r2SCAN run on Cd8Zn8OSe7S8 [P1] finished: E_form = -0.83 eV per atom
r2SCAN run on Ba2ZnGa [P21/m], interstitial O finished: O binding energy (one added atom) = 4.55 eV, effective volume of one added oxygen atom = 10.2 Å³, change in the cell's net magnetic moment due to a single oxygen interstitial = -1.41 Bohr magnetons
HSE06 run on TlBaVO4 [Pnma] finished: calculated minimum direct energy gap = 4.86 eV
r²SCAN+rVV10 run on La₃Au₃Sb₄ [I4̄3d], neutral vacant Au site, Au-rich regime finished: E_form = 1.04 eV
r²SCAN+rVV10 run on Ag₂GaBSe₄ [P1], non-spin-polarized finished: E_form = -0.32 eV per atom
r2SCAN run on Pd₃B(010) slab [Pnma] finished: Ead (intact H₂O, r2SCAN) = -0.60 eV
r2SCAN run on La₄Ga₆O₁₅ [Ima2] finished: calculated minimum direct energy gap = 3.71 eV
HSE06 run on K₂Pd₃Se₄ [Fddd] finished: calculated VBM–CBM gap = 1.46 eV
r2SCAN run on ScNbGe [P4/nmm] finished: formation energy of the most stable exchange antisite pair = 1.12 eV
r2SCAN run on Zr3PbO [Cmcm] finished: elongation of the crystal's equilibrium form = 1.21, equilibrium morphology flatness = 1.08, largest {hkl} Wulff area fraction = 45 %, area-averaged γ of the equilibrium crystal shape (ECS) = 1.181 J/m2, energy of formation of a 5 nm nanocrystal = -1.074 eV per atom, sphericity (Wulff construction) = 0.92
r²SCAN+rVV10 run on ordered ZnSe₀.₅S₀.₅ [P3m1] finished: atomic volume = 20.9 Å3/atom
r2SCAN run on D022 TaNi₃(110) slab, non-spin-polarized finished: electron work function = 4.56 eV
HSE06 run on Rb₄CaCl₆ [R3̄c] finished: calculated minimum direct energy gap = 6.45 eV
r2SCAN run on LaNiSn₂(110) slab [Cmcm] finished: Ead (intact H₂, r2SCAN) = -0.14 eV
r2SCAN run on Heusler Cu₂TiIn [Fm3̄m] finished: net spin moment = 0.00 μB/atom
r²SCAN+rVV10 run on BaBiSb [P2₁/m] finished: net spin moment = 0.00 μB/atom